{"formula": "chalcopyrite copper gallium diselenide", "sg": "I-42d", "case": "-1% uniaxial strain along [001]", "xc": "PET-OMAD-S+D3(BJ) (machine-learned potential)", "lowest Γ-point phonon frequency excluding acoustic modes (imaginary reported as negative) [1/cm]": 54.52}
{"formula": "Pb2SSe", "sg": "P4/mmm", "case": "+1% uniaxial strain along [001]", "xc": "BLYP", "lowest Γ-point phonon frequency excluding acoustic modes (imaginary reported as negative) [1/cm]": -70.53}